Simulation summary

Compound; Symmetry; System; Functional; Remark; Result
BiCa8Sb5; I-4, tetragonal; substitutional indium impurity at the antimony site (In_Sb) (site 1 of 2), 1 of 10 replaced; HSE06; doubtful: it includes the strain energy of another functional's geometry; substitution energy 0.57 eV
Sn3Ge3Si5C; Cm, monoclinic; -; PBEsol; -; "density of states within about 0.4 eV of the Fermi level 0.129 states/eV per atom; energy of mixing from Sn6Si5C and Ge6Si5C in the Cm structure 0.587 meV/atom"
InPd3Ba2; R-3m, rhombohedral; -; LDA; -; density of states within about 0.4 eV of the Fermi level 0.597 states/eV per atom
PbIn2HgI4; C2/m, monoclinic; -; PBEsol; -; formation energy -0.58 eV per atom
BiBa4P; P4/mmm, tetragonal; neutral bismuth on the barium site (Bi_Ba), 24-site supercell; r2SCAN+rVV10; -; density of states within about 0.4 eV of the Fermi level 0.509 states/eV per atom
V2MgO5; Cmcm, orthorhombic; substitutional cadmium impurity at the vanadium site (Cd_V), with 25% cadmium; PBEsol; -; "lattice constant a 3.536 Å; lattice constant b 9.873 Å; lattice constant c 12.65 Å; mean distance from the doped site to its nearest neighbour 2.009 Å; change in volume per atom 9.828 %"
HfVGe; P4/nmm; (100) surface, 3.7 Å film; r²SCAN; -; computed band gap 0.00 eV
Sn4Ge3; P1; neutral Ge vacancy (site 1 of 6), 28-atom cell, Sn-rich; vdW-DF2; doubtful: it includes the strain energy of another functional's geometry; formation energy -0.05 eV
CrAgBaTe3(0 0 1) slab; P2_1/m, monoclinic; film thickness 9.5 Å; HSE06; -; net magnetic moment 0.50 μB per atom
Mo2W5Ta5; C2/m, monoclinic; neutral tantalum vacancy (V_Ta) (next to 2 Mo, 2 Ta and 4 W), 36-site supercell; HSE03; -; density of states within about 0.4 eV of the Fermi level 0.548 states/eV per atom
MoCrPt14; P4/mmm; neutral Pt vacancy (site 3 of 5), 32-atom cell; r²SCAN; -; "mean outward shift of the defect site's first shell of neighbours -0.043 Å; largest shift of a host atom 0.090 Å"
Zr3Ti2N5; C2/m; W substituting for Zr (site 1 of 2), 1 in 15; r²SCAN; -; substitution energy 3.76 eV
ordered Mg2Si0.5Ge0.5Se4; F-43m, cubic; -; PBEsol; -; energy of mixing from Mg2SiSe4 and Mg2GeSe4 in the Fd-3m structure 0.769 meV/atom
AlFe5Si4(1 0 1) slab; P4/mmm, tetragonal; film thickness 10.8 Å; LDA; doubtful: it includes the strain energy of another functional's geometry; surface energy 3.55 J/m²
Al2PtRu; P4/mmm, tetragonal; neutral platinum on the aluminum site (Pt_Al), 32 atoms per supercell, pure elements as reference; PBEsol; -; formation energy 2.42 eV
Rb3BiS4; I-43m; -; HSE06; -; "lattice constant a 8.172 Å; density 3.612 g/cm³; mean distance to the nearest neighbour 2.782 Å; mean distance from Bi to its 4 nearest neighbours 2.449 Å"